Computed values

Co<sub>3</sub>Ni<sub>4</sub>Cu<sub>3</sub> (space group P3m1) (-2% biaxial strain in the (0001) plane) was studied in DFT-r2SCAN, where its magnetic moment equals 0.80 μ_B/atom.

Within DFT (LDA), MoVS<sub>3</sub>Se (space group P3m1) is found to have a magnetic moment of 0.00 μ_B/atom.